DFT results

## CeNiSnH (Pnma)
DFT (r2SCAN) results
field gradient Vzz (Ni): -2.54 ×10²¹ V/m²
field gradient's asymmetry (Ni): 0.58
quadrupole coupling size (Ni): 9.95 MHz
highest NQR line (Ni): 5.24 MHz
field gradient Vzz (Sn): 13.1 ×10²¹ V/m²
field gradient's asymmetry (Sn): 0.41

## Al(OH)2Br·2H2O (C2/c)
r²SCAN+rVV10 results
field gradient Vzz (Al): -1.48 ×10²¹ V/m²
field gradient's asymmetry (Al): 0.50
quadrupole coupling size (Al): 5.25 MHz
highest NQR line (Al): 1.51 MHz
field gradient Vzz (Br): -3.00 ×10²¹ V/m²
field gradient's asymmetry (Br): 0.78

## tetragonal AuPtCa4 (P4/mmm, tetragonal)
DFT (r2SCAN) results
field gradient Vzz (Ca): -0.26 ×10²¹ V/m²
field gradient's asymmetry (Ca): 0.96
quadrupole coupling size (Ca): 0.253 MHz
highest NQR line (Ca): 0.049 MHz

## rhombohedral ZnAuAgSr (R3m, rhombohedral)
DFT (r2SCAN) results
field gradient Vzz (Sr): -4.44 ×10²¹ V/m²
field gradient's asymmetry (Sr): 0.00
quadrupole coupling size (Sr): 32.7 MHz
highest NQR line (Sr): 5.45 MHz
field gradient Vzz (Ag): 10.4 ×10²¹ V/m²
field gradient's asymmetry (Ag): 0.00

## MgMn2FeC (P4/mmm)
DFT (r2SCAN) results
field gradient Vzz (Mg): -0.16 ×10²¹ V/m²
field gradient's asymmetry (Mg): 0.14
quadrupole coupling size (Mg): 0.763 MHz
highest NQR line (Mg): 0.228 MHz
field gradient Vzz (Mn): -9.59 ×10²¹ V/m²
field gradient's asymmetry (Mn): 0.14

## triclinic Ag3As2O8 (P-1, triclinic)
DFT (r2SCAN) results
field gradient Vzz (As): 6.79 ×10²¹ V/m²
field gradient's asymmetry (As): 0.99
quadrupole coupling size (As): 51.1 MHz
highest NQR line (As): 29.4 MHz

## Cs3RhF7 (P4/mbm)
DFT (r2SCAN) results
field gradient Vzz (Rh): -24.1 ×10²¹ V/m²
field gradient's asymmetry (Rh): 0.02

## HgCo(SeCN)4 (I-4)
DFT (r2SCAN) results
field gradient Vzz (N): -3.49 ×10²¹ V/m²
field gradient's asymmetry (N): 0.46
quadrupole coupling size (N): 1.72 MHz
highest NQR line (N): 1.49 MHz
field gradient Vzz (Se): 52.3 ×10²¹ V/m²
field gradient's asymmetry (Se): 0.65

## cubic CoCaP (P213, cubic)
DFT (r2SCAN) results
field gradient Vzz (Ca): -0.25 ×10²¹ V/m²
field gradient's asymmetry (Ca): 0.00
quadrupole coupling size (Ca): 0.245 MHz
highest NQR line (Ca): 0.052 MHz
field gradient Vzz (Co): -0.62 ×10²¹ V/m²
field gradient's asymmetry (Co): 0.00

## orthorhombic Pd2La2Ge (Immm, orthorhombic)
DFT (r2SCAN) results
field gradient Vzz (La): 7.01 ×10²¹ V/m²
field gradient's asymmetry (La): 0.87
quadrupole coupling size (La): 34.9 MHz
highest NQR line (La): 6.87 MHz
field gradient Vzz (Pd): 20.9 ×10²¹ V/m²
field gradient's asymmetry (Pd): 0.06

## orthorhombic IrNbTi2 (Ama2, orthorhombic)
DFT (r2SCAN) results
field gradient Vzz (Nb): 17.5 ×10²¹ V/m²
field gradient's asymmetry (Nb): 0.01
quadrupole coupling size (Nb): 136 MHz
highest NQR line (Nb): 22.6 MHz

## monoclinic ZnSO4·H2O (C2/c, monoclinic)
DFT (r2SCAN) results
field gradient Vzz (Zn): 2.38 ×10²¹ V/m²
field gradient's asymmetry (Zn): 0.28
quadrupole coupling size (Zn): 7.01 MHz
highest NQR line (Zn): 2.07 MHz
field gradient Vzz (H): 3.11 ×10²¹ V/m²
field gradient's asymmetry (H): 0.07